## Nb2WVC4 (space group P3m1)
r2SCAN+SOC results
energy of formation: -0.20 eV/atom

## Ba2PbO4 (space group Pbam)
WC results
remark: doubtful: it includes the strain energy of another functional's geometry
energy of formation: -2.01 eV/atom

## Ti3IrRhIn3 (space group P-6)
PET-MAD-S 1.6 (machine-learned potential) results
energy of formation: -0.58 eV/atom

## TiV5 (space group P-3m1)
PET-MAD-S 1.6 (machine-learned potential) results
energy of formation: 0.05 eV/atom

## Mg2NiGa3 (space group Pmm2)
WC results
remark: doubtful: it includes the strain energy of another functional's geometry
energy of formation: -0.20 eV/atom

## YRuZn (space group P-6m2)
DFT-LDA results
energy of formation: -0.24 eV/atom

## Ca2AgInS4 (space group Cm)
DFT (PBEsol) results
energy of formation: -1.18 eV/atom

## Ti2Ru3Al (space group Cmmm)
hybrid DFT (HSE06) results
energy of formation: -1.01 eV/atom

## ZnPd2In (space group Fm-3m)
DFT (r2SCAN) results
energy of formation: -0.56 eV/atom

## ordered Zn0.75Hg0.25Sn2 (space group Pm-3m)
DFT-LDA results
energy of formation: 0.14 eV/atom

## SrCaNCl (space group R3m)
PET-MAD-S 1.6 (machine-learned potential) results
energy of formation: -1.76 eV/atom

## ordered GeS0.5Te0.5Se (space group Cm)
BEEF-vdW results
remark: doubtful: it relaxed to a cell whose proportions differ from the given one's by over 8%
energy of formation: -0.21 eV/atom

## Mo2Ru3Al (space group Cmmm)
SevenNet-l3i5 (machine-learned potential) results
energy of formation: -0.20 eV/atom

## AuCuIn4 (space group P4/mmm)
DFT (PBEsol) results
energy of formation: -0.13 eV/atom

## In6P3AsSb2 (space group P3m1)
DFT-LDA results
energy of formation: -0.14 eV/atom

## AgAuAl2Se4 (space group I-4)
hybrid DFT (HSE06) results
energy of formation: -0.68 eV/atom

## BeZn4S4Te (space group R3m)
DFT-LDA results
remark: doubtful: it includes the strain energy of another functional's geometry
energy of formation: -0.75 eV/atom

## Sc2MnOs2Sn (space group P-3m1)
AM05 results
remark: doubtful: it includes the strain energy of another functional's geometry
energy of formation: -0.13 eV/atom

## IrGe2 (space group Pnnm)
GAM results
energy of formation: -0.06 eV/atom

## Mg2CdPd3Zn2 (space group Immm)
hybrid DFT (HSE06) results
energy of formation: -0.63 eV/atom

## MgCuGa (space group P-62m)
r2SCAN+SOC results
energy of formation: -0.15 eV/atom

## SnTl2Se2O8 (space group R-3m)
DFT-LDA results
energy of formation: -1.09 eV/atom

## PbZnSe2 (space group I-42d)
SCAN+rVV10 results
energy of formation: -0.50 eV/atom

## HfW2Si6 (space group C222)
DFT (r2SCAN) results
energy of formation: -0.30 eV/atom